Calculations on the point defect V(Zr)× in Zr2IrCo (space group No. 166) (32-atom simulation cell) with r2SCAN+rVV10 yield a mean density of states in a window of roughly ±0.4 eV centred on EF of 0.509 states/eV per atom, a spin polarisation in the vicinity of the Fermi level of 1.77 %, a total spin moment per cell of 0.211 Bohr magnetons and a largest local magnetic moment (spin contribution) of 1.679 Bohr magnetons.
With r2SCAN+rVV10, we obtain for the point defect As(Ge) (site 1 of 2) in Fe2AlGe (space group No. 221) (on 1 of 8 sublattice sites) a mean density of states in a window of roughly ±0.4 eV centred on EF of 0.789 states/eV per atom.